First-principles data

We ran harmonic transition-state theory on RPBE//rev-vdW-DF2 on SiH3Cl* → SiH2Cl* + H* on F-precovered, Si-terminated tetragonal MoSi2(112) (16.9 F/nm²) (surface cell area 1.24 nm²) (remark: the layer has a lower arrangement that the search missed; the surface itself rearranges; the layer rearranges into a higher form than its reference, and a lower one may exist; may include a further rebuilding of the surface) and found that its decadic logarithm of the reactive sticking coefficient at 300 °C in the absence of blocking by the layer is -27.3.
We ran TASK on interstitial oxygen near the interface between amorphous HfO2 and the underlying amorphous Al2O3 (at a depth of 5.8 Å in amorphous HfO2 from interface 1, bonded to 3 Hf + 1 O for q = +2 and to 4 Hf for q = -2) (remark: one site in one model; a metastable level in HSE06; the glass itself may hold the carrier; the same calculation in HSE06 missed its lab check) and found that its thermodynamic charge-state transition energy (+2/+1) measured from the valence band top of amorphous HfO2 is 0.32 eV and its thermodynamic charge-state transition energy (+1/0) measured from the valence band top of amorphous HfO2 is 0.13 eV.